Simulation summary

magnesium germanium nitride in P3m1, trigonal, ε = +1.6% along [0001], all other strain components zero by r2SCAN+D3(BJ) → energy relative to the unstrained cell 2.634 meV/atom, uniaxial stress, positive in tension 4.654 GPa
HfZrTi2Se8 in Pmm2, -2% biaxial strain in the (001) plane by CHGNet 0.3.0 (machine-learned potential) → energy relative to the unstrained cell 6.433 meV/atom, mean in-plane stress, positive in tension -2.150 GPa
AlInP2 in P-4m2, tetragonal, uniaxial [001] strain of +1.6% by LDA → energy relative to the unstrained cell 1.246 meV/atom, uniaxial stress, positive in tension 1.147 GPa
Fe2BaP2O8 in P-1, triclinic, uniaxial [010] strain of +0.8% by PBE (remark: doubtful: the cell's symmetry or starting geometry may have kept it from a lower structure) → energy relative to the unstrained cell 1.797 meV/atom, uniaxial stress, positive in tension 1.817 GPa
ScInAlN3 in Imm2, -1.5% uniaxial strain along [100], other dimensions held by PBE → energy relative to the unstrained cell 3.495 meV/atom, uniaxial stress, positive in tension -6.558 GPa
Al2YLaO6 in I-42m, tetragonal, biaxially strained by -1.5% in the (001) plane by PBE → energy relative to the unstrained cell 5.232 meV/atom, mean in-plane stress, positive in tension -5.096 GPa
Ge4SSe3 in Pmc21, orthorhombic, uniaxial [100] strain of -3% by rev-vdW-DF2 → energy relative to the unstrained cell 3.538 meV/atom, uniaxial stress, positive in tension -1.658 GPa
V3NbO8 in P2/m, monoclinic, strained +1.2% in shear between [100] and [010] by MACE-MPA-0 (machine-learned potential) → energy relative to the unstrained cell 0.391 meV/atom, shear stress 0.949 GPa